1. Al₅AgTi₄ (#123): EAM (force field) volume 17.4 Å³ per atom
2. Os4Au5 (I4/mmm): GGA-PBEsol volume 15.7 Å³ per atom
3. AlTiSe₃ (#62): SOGGA density of states within about 0.4 eV of the Fermi level 0.562 states/eV per atom, spin polarisation near the Fermi level 81.69 %, largest spin moment on one atom 0.852 μB
4. Pb₂Sr (#11), on the lattice of SrSb2: GGA-PBEsol density of states within about 0.4 eV of the Fermi level 0.647 states/eV per atom
5. Sc₄P₃S (#65), +0.8% biaxial strain in the (100) plane: GGA-PBEsol volume 18.1 Å³ per atom
6. Sc4Pd3Au (Pm): r²SCAN formation energy -0.90 eV per atom
7. Y₂GeO₅ (#15): GGA-PBEsol calculated smallest direct gap 4.119 eV
8. ZrCuGe (I4/mmm): PET-OMat-S (machine-learned potential) formation energy -0.58 eV per atom